Computed values

K3GdBr3Cl3 in R3; r²SCAN+rVV10 shifted to the HSE06 gap; long-wavelength refractive index: 1.59; ε_∞: 2.53; index of refraction n for 589 nm light: 1.61; long-wavelength birefringence: 0.006; birefringence Δn at 589 nm: 0.006; reciprocal dispersive power: 49
C₄H₁₀N₂O₁₀Zn in C2/c; r²SCAN+rVV10; average partial charge on nitrogen by Bader partitioning: 0.88 e; average partial charge on hydrogen by Bader partitioning: 0.30 e; average partial charge on zinc by Bader partitioning: 1.44 e; average partial charge on carbon by Bader partitioning: 0.48 e; average partial charge on oxygen by Bader partitioning: -0.81 e
Cs₃Na₂NpCl₉ in P-3m1; r²SCAN+rVV10; ΔE_f: -2.3 eV/atom
Sc₅Rh₄Ag in P4/mmm; r2SCAN meta-GGA; ΔE_f: -0.9 eV/atom